Calculated properties

[detailed balance with unit sticking on optB88-vdW//rev-vdW-DF2] adsorbed MoOF₂ on Mo(110) (remark: the same calculation in rev-vdW-DF2 missed its lab check on binding energies; some starts fell apart, so it may be short-lived): log10(k_d/s⁻¹) for desorption at 200 °C = -28.2, log10(k_d/s⁻¹) for desorption at 300 °C = -20.1, log10(k_d/s⁻¹) for desorption at 400 °C = -14.4